## CdZn3S2Se2 (Cm)
r2SCAN+D4 results
hole effective mass (harmonic mean over directions): 0.349 m₀

## NbNi7 intermetallic (P-6m2), neutral V_{Ni} center (site 3 of 3), 24-atom cell
DFT-r2SCAN results
remark: doubtful: the average over energy may be far from the value at the Fermi level itself, and can even change the other way
density of states within about 0.4 eV of the Fermi energy: 1.356 states/eV per atom

## RbMgCl3 (P63/mmc)
DFT-r2SCAN results
length of lattice vector a: 7.104 angstrom
cell length c: 11.86 angstrom

## Hf4SSe7 (Pm)
HSE06+D3(BJ) results
theoretical largest spacing between adjacent energy levels near the Fermi level: 1.163 eV
theoretical gap between the highest occupied and lowest unoccupied levels: 1.163 eV

## ScSeS (P21), (100) surface, 11.0 Å film
MACE-MPA-0 (machine-learned potential) results
remark: doubtful: the cells may differ in a second way, such as a distortion that only some of them made, so their differences needn't come from the stated change
surface energy: 0.52 J m⁻²

## MoW2O8 (Amm2), N substituting for O (site 2 of 6), 12.5% N
DFT-r2SCAN results
length of lattice vector a: 3.761 angstrom
b: 6.460 angstrom
cell length c: 10.39 angstrom
atomic volume change ΔΩ/Ω0: 0.676 %

## Te (tellurium) (Pm-3m), (001)-oriented surface, 9.5 Å film
DFT (LDA) results
theoretical energy gap: 0.00 eV
experiment: bulk Te (P3121): band gap = 0.33 eV (298 K)

## B31 nickel monosilicide(001) surface, 13.8 Å film
DFT (LDA) results
work function φ: 4.54 eV
experiment: NiSi (Pnma): work function = 4.84 eV

## Ge8S3Se4Te (Pm), neutral V_{Ge} center (site 4 of 8), 32-atom cell
DFT-HSE06 results
theoretical largest spacing between adjacent energy levels near the Fermi level: 0.649 eV
theoretical gap between the highest occupied and lowest unoccupied levels: 0.582 eV

## magnesium nickel phosphide MgNi2P2 (I4/mmm), Fe_{Ni} center, 1 in 10
DFT-PBEsol results
substitution energy: -0.04 eV

## Hf2NiCu3Al2 intermetallic (P3m1), (11-20)-oriented surface, 10.4 Å film
DFT-PBEsol results
surface energy: 2.15 J m⁻²

## D024 TiPt3(0001) surface (P63/mmc), 11.2 Å film
DFT-r2SCAN results
average nearest-neighbor distance: 2.694 angstrom
height difference between the highest and lowest nuclei in the film: 9.014 angstrom
minimum interatomic distance: 2.661 angstrom

## RhZn15 intermetallic (P312), neutral H_{i} center, 48-atom cell
DFT-HSE06 results
density of states within about 0.4 eV of the Fermi energy: 0.184 states/eV per atom

## Ca4GeTe3S2 (P1)
DFT-HSE06 results
theoretical density: 3.960 g cm⁻³
average nearest-neighbor distance: 2.827 angstrom
length of lattice vector a: 6.204 angstrom
b: 7.379 angstrom
cell length c: 7.458 angstrom
average S nearest-neighbor distance: 2.633 angstrom

## Al7P4As3 (Cm), neutral V_{Al} center (site 4 of 7), 42-atom cell
optB86b-vdW results
remark: doubtful: the moment doesn't fit the electron count, so bands are partly filled on this k-mesh
net spin magnetic moment per cell: 2.708 Bohr magnetons
max. atomic spin moment ms: 0.250 Bohr magnetons

## barium magnesium lanthanum oxide BaMgLa2O5 (Immm), K_{Ba} center, 1 in 5
DFT-PBEsol results
remark: doubtful: it relaxed to a cell whose proportions differ from the given one's by over 8%
substitution energy: 3.70 eV

## NaAuO2 (sodium aurate) (P21/m), neutral Au_{i} center, 32-atom cell
DFT-PBEsol results
max. displacement of host atoms: 1.193 angstrom

## Ag5F4Br(100) surface (I4/m), 7.8 Å film
DFT-PBEsol results
remark: doubtful: the cells may differ in a second way, such as a distortion that only some of them made, so their differences needn't come from the stated change
surface energy: 0.26 J m⁻²

## Ag2ClBr(100) surface (Fmm2), 5.6 Å film
N12-SX results
ionization potential (IP): 6.55 eV

## tin platinum selenide SnPtSe4 (C2/m)
r2SCAN+rVV10 results
me*: 0.34 m₀

## Bi3PS3(010) surface (P21/m), 8.1 Å film
DFT-HSE06 results
ionization potential (IP): 5.27 eV

## LaS2 (lanthanum disulfide) (Immm)
sX-LDA results
theoretical energy gap: 1.98 eV

## Mo2GaC MAX phase (P63/mmc)
PET-MAD-S 1.6 (machine-learned potential) results
cell volume per atom: 13.3 Å³/atom

## tantalum palladium selenide Ta2PdSe6 (C2/m), Bi_{Se} center (site 2 of 3), 1 in 18
HSE06+D3(BJ) results
substitution energy: 2.22 eV